Q: What does r2SCAN+rVV10 with HSE06 band edges give for the Rh(111)–ML BiOI interface (remark: this method failed a lab check: a barrier's change between two contacts, against spectra)?
A: The Ec − EF at the interface is -0.359 eV and the EF − Ev at the interface is 2.41 eV.

Task: estimate the r2SCAN+rVV10 with HSE06 band edges result for the SrMg(110) (Pm-3m)/AlN(10-10) (P63mc) interface (remark: this method failed a lab check: a barrier's change between two metals on one substrate).
Answer: Ec − EF at the interface 2.61 eV and EF − Ev at the interface 3.03 eV

Task: estimate the r2SCAN+rVV10 with HSE06 band edges result for the Sn(110) (I41/amd)/AlN(0001)B (P63mc) interface, fit 3 (remark: this method failed a lab check: a barrier's change between two metals on one substrate).
Answer: Ec − EF at the interface 2.53 eV and EF − Ev at the interface 3.11 eV

Q: What does r2SCAN with HSE06 band edges give for PtSi on an InAs(100) substrate (remark: this method failed a lab check: a barrier's change between two contacts on one III–V crystal; this method failed a lab check: a barrier's change between two nitrides or other such compounds on Si or Ge)?
A: The Ec − EF at the interface is -0.379 eV and the EF − Ev at the interface is 0.629 eV.

Q: What does r2SCAN with hybrid band edges give for a HfMgO3/4H-SiC gate stack (remark: a learned potential made the glass; this method failed a lab check: barrier for electrons)?
A: The CBM of HfMgO3 relative to 4H-SiC is 0.635 eV.

Task: estimate the r2SCAN with HSE06 band edges result for TiGe2 on an InGaP2(001) substrate (remark: this method failed a lab check: a barrier's change between two contacts on one III–V crystal; this method failed a lab check: a barrier's change between two nitrides or other such compounds on Si or Ge).
Answer: Ec − EF at the interface 0.728 eV and EF − Ev at the interface 1.01 eV

Q: What does r2SCAN+rVV10 with HSE06 band edges give for the MoB(001) (I41/amd)/CaO(100) (Fm-3m) interface (remark: this method failed a lab check: a barrier's change between two metals on one substrate)?
A: The Ec − EF at the interface is 2.56 eV and the EF − Ev at the interface is 2.75 eV.

Task: estimate the r2SCAN+rVV10 with HSE06 band edges result for the Pd(110) (Fm-3m)/CdTe(110) (F-43m) interface (remark: this method failed a lab check: a barrier's change between two metals on one substrate).
Answer: Ec − EF at the interface 0.198 eV and EF − Ev at the interface 1.09 eV
As measured, Pd on CdTe has a Schottky barrier for electrons of 0.86 eV (300 K, n-type).

Q: What does r2SCAN with HSE06 band edges give for W on a CdSe(10-10) substrate (remark: this method failed a lab check: a barrier's change between two contacts on one III–V crystal; this method failed a lab check: a barrier's change between two nitrides or other such compounds on Si or Ge)?
A: The Ec − EF at the interface is -0.353 eV and the EF − Ev at the interface is 1.77 eV.

Q: What does r2SCAN+rVV10 with HSE06 band edges give for Fm-3m Ag(100) on C2/m Al2O3(100) (remark: this method failed a lab check: a barrier's change between two metals on one substrate)?
A: The Ec − EF at the interface is 1.95 eV and the EF − Ev at the interface is 4.69 eV.
Experiment gives Ag on Al2O3 a Schottky barrier for electrons of 2.71 eV (film, 77 K, thermally grown AlOx, 2.5 nm, Fowler-Nordheim tunnelling onset).

Task: estimate the r2SCAN+rVV10 with HSE06 band edges result for Fm-3m Au(111) on R-3 CaSnF6(01-12) (remark: this method failed a lab check: a barrier's change between two metals on one substrate).
Answer: Ec − EF at the interface 1.77 eV and EF − Ev at the interface 6.20 eV

Q: What does r2SCAN with HSE06 band edges give for Pd on a Ga2AsSb(110) substrate (remark: this method failed a lab check: a barrier's change between two contacts on one III–V crystal; this method failed a lab check: a barrier's change between two nitrides or other such compounds on Si or Ge)?
A: The Ec − EF at the interface is 0.245 eV and the EF − Ev at the interface is 0.167 eV.

Q: What does r2SCAN with HSE06 band edges give for YSi on a GaP(100) substrate (remark: this method failed a lab check: a barrier's change between two contacts on one III–V crystal; this method failed a lab check: a barrier's change between two nitrides or other such compounds on Si or Ge)?
A: The Ec − EF at the interface is 1.05 eV and the EF − Ev at the interface is 1.19 eV.

Q: What does r2SCAN with HSE06 band edges give for Ba on an In2AsP(110) substrate (remark: this method failed a lab check: a barrier's change between two contacts on one III–V crystal; this method failed a lab check: a barrier's change between two nitrides or other such compounds on Si or Ge)?
A: The Ec − EF at the interface is -0.108 eV and the EF − Ev at the interface is 0.859 eV.

Task: estimate the r2SCAN with hybrid band edges result for a LaLuO3/4H-SiC gate stack (remark: a learned potential made the glass; this method failed a lab check: barrier for electrons).
Answer: CBM of LaLuO3 relative to 4H-SiC 0.147 eV

Q: What does r2SCAN with HSE06 band edges give for Rh on a Cd2SeTe(110) substrate (remark: this method failed a lab check: a barrier's change between two contacts on one III–V crystal; this method failed a lab check: a barrier's change between two nitrides or other such compounds on Si or Ge)?
A: The Ec − EF at the interface is -0.150 eV and the EF − Ev at the interface is 1.25 eV.